Computed values

cubic ScF₃, (100) face, top layer a half layer of F, then ScF₂, from the bulk band edges / r2SCAN meta-GGA / ionization potential (IP) 10.98 eV
Y₂SrO₄ (Fd-3m), V(O) center / HSE06 hybrid DFT (remark: further charges may be stable) / double donor level (2+/+) above Ev 2.60 eV / double donor level (2+/+) below Ec 2.67 eV / donor level (+/0) above Ev 3.92 eV / donor ionization energy (+/0) 1.36 eV
CaAl₃GaO₇ (C2/c), random-alloy phase / r2SCAN meta-GGA / heat of formation -3.06 eV atom⁻¹
K2Na(CO3)(HCO3)·2H2O (Pnma), (001) surface, ending in H over 2 O / r2SCAN+rVV10 / outward relaxation of surface H atoms relative to the slab center 0.43 angstrom
CH₁₀AlFN₂O₆P₂ (Cmcm), S(F) center, in equilibrium with the phases into which the crystal would decompose / r2SCAN+rVV10 with HSE06 band edges / midgap formation energy 3.23 eV
YCBr (C2/m) / r2SCAN+rVV10 / heat of formation -1.31 eV atom⁻¹
Al₂O₃, V(O)[0] center (on the site with bonds of Al 1.75, Al 1.87, Al 1.87 Å), θ-phase, charge state 0 / RPA+ on r2SCAN's orbitals (remark: this method missed its lab check) / defect formation energy (reference: ½ O₂, isolated molecule) 7.09 eV
PdSrSi (P2₁3), (111) face, top layer a half layer of Sr, then Si / r2SCAN meta-GGA / WF 3.54 eV